- Cs2Au3Hg (Pmma): r2SCAN+rVV10, from the optical spectrum Drude plasma frequency 2.65 eV
- tetragonal Sr2Ca2Pd (P4/mmm, #123): r²SCAN magnetic moment 0.00 Bohr magnetons per atom
- tetragonal LiN3 (I-4m2, #119): r²SCAN magnetic moment 0.00 Bohr magnetons per atom
- monoclinic BaSi7 (C2/m, #12): r2SCAN+rVV10 max. plasma freq. 5.38 eV, ω_p,max/ω_p,mid 1.6